Simulation summary

formula	space group	case	method	remark	result	measured
MgInB2C2	Pmm2	-	rSCAN	-	density of states within about 0.2 eV of the Fermi energy 0.168 states/eV per atom	-
ScAgOSe	Pmm2	-	PBE+D3(BJ)	-	density of states within about 0.2 eV of the Fermi energy 0.225 states/eV per atom; ⟨v_F⟩ 6.724 10⁵ m/s	-
Ti4AlSi3	Pm	-2.4% biaxial strain in the (010) plane	r2SCAN	-	density of states within about 0.2 eV of the Fermi energy 0.501 states/eV per atom; strain energy 15.71 meV atom⁻¹; average in-plane stress (tensile positive) -6.879 GPa	-
Si2GeSn	P3m1	+0.5% uniaxial strain along [0001]	LDA	-	density of states within about 0.2 eV of the Fermi energy 0.107 states/eV per atom; strain energy 0.249 meV atom⁻¹; stress along the uniaxial loading direction (positive for tension) 0.712 GPa	-
intermetallic RuNi3	Pmmn	under +3.38% shear between [001] and [100]	PBE	-	density of states within about 0.2 eV of the Fermi energy 1.784 states/eV per atom	-
WAlCO	P3m1	keeping the AlWCN lattice	WC	-	density of states within about 0.2 eV of the Fermi energy 0.548 states/eV per atom; ⟨v_F⟩ 2.449 10⁵ m/s	-
zinc antimonide Zn2Sb	P4/nmm	-	r2SCAN	-	density of states within about 0.2 eV of the Fermi energy 0.337 states/eV per atom	-
ZrSeTe	P-6m2	keeping the WSeTe lattice	PBE+D3(BJ)	-	density of states within about 0.2 eV of the Fermi energy 0.769 states/eV per atom	-
intermetallic Cu2Ni3Sn2	Cm	-	PBEsol	-	density of states within about 0.2 eV of the Fermi energy 0.629 states/eV per atom	-
WSiC2	P3m1	(10-10) plane strained biaxially by -1.2%	PBEsol	-	density of states within about 0.2 eV of the Fermi energy 0.350 states/eV per atom	-
ZrCl3 (zirconium(III) chloride)	P63/mcm	-	r²SCAN+D3(BJ)	doubtful: the k-points may have missed a band edge, or a crossing of bands	density of states within about 0.2 eV of the Fermi energy 0.063 states/eV per atom	-
CsCl-type AgLi	Pm-3m	-	rSCAN	-	density of states within about 0.2 eV of the Fermi energy 0.278 states/eV per atom; ⟨v_F⟩ 10.72 10⁵ m/s	-
tin niobium sulfide SnNb2S6	P-3m1	-	PBE+D3(BJ)	-	density of states within about 0.2 eV of the Fermi energy 0.467 states/eV per atom; VRH shear modulus G 31.85 GPa; VRH-averaged elastic modulus E 77.50 GPa; stiffness matrix element C11 153.8 GPa; stiffness matrix element C12 36.61 GPa; stiffness matrix element C13 12.69 GPa	-
NbMoS4	P-6m2	at 1.5 GPa	GFN1-xTB (tight binding)	-	density of states within about 0.2 eV of the Fermi energy 0.734 states/eV per atom	-
Pd3Fe	I4/mmm	-	PBEsol	-	density of states within about 0.2 eV of the Fermi energy 0.748 states/eV per atom; ⟨v_F⟩ 2.981 10⁵ m/s; degree of spin polarisation around E_F -43.29 %; highest spin magnetic moment among all atomic sites 3.203 μ_B	Pd3Fe (Cu3Au type, Pm-3m): ordered moment 2.86 μB (for Fe)
intermetallic CoHf2	Fm-3m	-	RPBE	-	density of states within about 0.2 eV of the Fermi energy 0.843 states/eV per atom; ⟨v_F⟩ 3.562 10⁵ m/s; VRH shear modulus G 27.86 GPa; VRH-averaged elastic modulus E 77.91 GPa; stiffness matrix element C11 236.5 GPa; stiffness matrix element C12 73.24 GPa	-
TlBiMo2O6	Pmm2	-	PBEsol	-	density of states within about 0.2 eV of the Fermi energy 0.328 states/eV per atom	-
ordered Ge0.75Sn0.25	P3m1	-	PBEsol	-	density of states within about 0.2 eV of the Fermi energy 0.098 states/eV per atom	-
Pd3Bi2Se2	R-3m	-	PBEsol	-	density of states within about 0.2 eV of the Fermi energy 0.468 states/eV per atom	-
platinum cobalt silicide PtCoSi2	Pmc21	-	LDA	-	density of states within about 0.2 eV of the Fermi energy 0.236 states/eV per atom	-
lead gold tantalum oxide Pb2AuTaO6	Fm-3m	-	PBE	-	density of states within about 0.2 eV of the Fermi energy 0.265 states/eV per atom	-
VTi3Si4	Pm	-	r²SCAN+rVV10	-	density of states within about 0.2 eV of the Fermi energy 0.507 states/eV per atom	-
ordered Ta0.25Nb0.75As0.25P0.75	Cm	(001) plane strained biaxially by +2%	PBEsol	doubtful	density of states within about 0.2 eV of the Fermi energy 0.151 states/eV per atom	-
titanium chromium ruthenium nitride TiCrRu2N2	P4mm	-	LDA	-	density of states within about 0.2 eV of the Fermi energy 1.232 states/eV per atom	-